crystal & symmetry & case & functional & result \\
\hline
tetragonal Ru$_2$TiP$_2$ & I4/mmm, #139 & - & HSE & computed band gap 0.0 eV \\
tetragonal InAg$_2$Mg$_3$ & P4/mmm, #123 & - & GGA-PBEsol & bulk modulus 61 GPa \\
monoclinic Hg$_3$NCl$_3$ & Pm, #6 & - & r²SCAN & formation energy -0.2 eV/atom \\
tetragonal AcCsF$_4$ & P4/mmm, #123 & uniaxial [001] strain of +2% & r²SCAN & energy relative to the unstrained cell 1.716 meV/atom; uniaxial stress, positive in tension 1.303 GPa \\
triclinic Zn$_6$Se$_2$TeS$_3$ & P1, #1 & - & GAM & formation energy -0.5 eV/atom \\
rhombohedral IrKSe$_2$ & R$\bar{3}$m, #166 & - & GGA-PBEsol & bulk modulus 62 GPa \\
cubic IrMo$_2$Ti & F$\bar{4}$3m, #216 & using the TiMo$_2$Al cell parameters & HSE & computed band gap 0.0 eV \\
orthorhombic Pt$_2$Nb$_3$Ti$_3$ & Pmm2, #25 & - & r²SCAN & density 10.18 g/cm³; mean distance to the nearest neighbour 2.614 Å; lattice constant a 5.106 Å; lattice constant b 5.110 Å; lattice constant c 5.082 Å; mean distance from the Ti site to its 14 nearest neighbours 2.961 Å \\
trigonal GaIn$_2$N$_3$ & P$\bar{3}$m1, #164 & - & GFN1-xTB (tight binding) & volume 13 Å³/atom \\
rhombohedral Ga$_2$Hg$_2$Se$_3$Te & R3m, #160 & using the In$_2$Ga$_2$Se$_3$Te cell parameters & optB86b-vdW & computed band gap 0.0 eV \\
WB2 & R-3m & - & BEEF-vdW & density of states within about 0.2 eV of the Fermi level 0.309 states/eV per atom \\
Ca2Mg3Pd2 & C2/m & - & HISS & density of states within about 0.2 eV of the Fermi level 0.391 states/eV per atom \\